At the PBE0-D3(BJ)//ωB97X-D3(BJ) level, cleavage of the RuH₂–F bond in gas-phase RuH₂F (remark: not checked against measurements; a species has a lower, rearranged form) shows a dissociation energy at 0 K of 4.06 eV.
According to ωB97M-V//ωB97X-D3(BJ), the removal of NH₃ from gaseous SiF(NH₃) to leave SiF (remark: not checked against measurements) has a dissociation energy at 0 K of 0.74 eV.
At the PBE0-D3(BJ)//ωB97X-D3(BJ) level, the gas-phase dissociation RuMe2 → RuMe + CH3 (remark: not checked against measurements) shows a dissociation energy at 0 K of 2.28 eV.
At the B2GP-PLYP-D3(BJ)//ωB97X-D3(BJ) level, the gas-phase dissociation Mo(NtBu)2Cl → Mo(NtBu)Cl + NtBu (remark: not checked against measurements; spin-contaminated) shows a dissociation energy at 0 K of 4.87 eV.
At the ωB97M-V//ωB97X-D3(BJ) level, the gas-phase dissociation C5F12 → n-C4F9 + CF3 (parent molecule: perfluoropentane) (remark: not checked against measurements) shows a dissociation energy at 0 K of 3.94 eV.
At the r²SCAN-D4//ωB97X-D3(BJ) level, the gas-phase dissociation PH2(tBu) → PH(tBu) + H (remark: not checked against measurements) shows a dissociation energy at 0 K of 3.31 eV.
According to ωB97M-V//ωB97X-D3(BJ), the gas-phase dissociation Ru(iPrCp) → Ru + iPrCp (remark: not checked against measurements; an atom's spin-orbit lowering may be too small) has a dissociation energy at 0 K of 3.30 eV.
According to CCSD(T)//ωB97X-D3(BJ), the gas-phase dissociation PtO2 → PtO + O (remark: not checked against measurements; some of this molecule's thresholds have a large triples correction) has a dissociation energy at 0 K of 5.20 eV.
According to PBE0-D3(BJ)//ωB97X-D3(BJ), the gas-phase dissociation SiH3CH2SiH2Me → SiH3CH2SiH2 + CH3 (parent molecule: 1,3-disilabutane) (remark: not checked against measurements) has a dissociation energy at 0 K of 3.65 eV.
At the ωB97M-V//ωB97X-D3(BJ) level, the gas-phase dissociation nBuOH → nBu + OH (parent molecule: 1-butanol) (remark: not checked against measurements) shows a dissociation energy at 0 K of 3.97 eV.
According to CCSD(T)//ωB97X-D3(BJ), cleavage of the CF₃CHF–F bond in gas-phase C₂HF₅ (parent molecule: pentafluoroethane) (remark: not checked against measurements) has a dissociation energy at 0 K of 5.04 eV.
According to CCSD(T)//ωB97X-D3(BJ), the gas-phase dissociation SiH(NHtBu) → SiH + NHtBu (remark: not checked against measurements) has a dissociation energy at 0 K of 4.35 eV.